crystal, case, theory, average volume per atom [Å^3/atom]
double perovskite Cs2AgAsCl6, [001] axis strained uniaxially by +2.4%, PBE, 29.7